Computed values

| Formula | Symmetry | Theory | Remark | Result |
|---|---|---|---|---|
| monoclinic V₂Cu₅O₈ | P2₁/c | r2SCAN+U | the magnetic order is undecided | maximum local moment m_max 0.59 μ_B; volume magnetization μ_0M 0.06 T; E(lowest non-FM order) − E(FM) 0.0 meV per magnetic atom |
| tetragonal Bi₂Ba₄O | I4mm | AMSET without the carriers' screening of phonons (r2SCAN's bands fitted to HSE06's, with spin-orbit coupling) | - | relative contribution of polar optical phonons to electron scattering in the pure crystal at 600 K 98 %; n-type power factor anisotropy at 600 K (AMSET, best-axis peak over worst-axis value at the same doping) 3.3; AMSET-calculated best-axis power factor (PF) at 600 K, maximized over electron concentration 3.8 μW/(cm K²); AMSET n-type conductivity at 600 K for n = 10¹⁹ cm⁻³ 52 S/cm; electron mobility at n = 10¹⁹ cm⁻³ and 600 K (AMSET) 32 cm²/Vs |
| Sr2Y4Cu2Fe2O13 | C2/c | r2SCAN+U | - | ρ 5.53 g cm⁻³; energy relative to the most stable decomposition products 6 meV/atom |
| hexagonal GeSiAs₂ | P6₃mc | r2SCAN+rVV10 | - | calculated band gap 0.37 eV |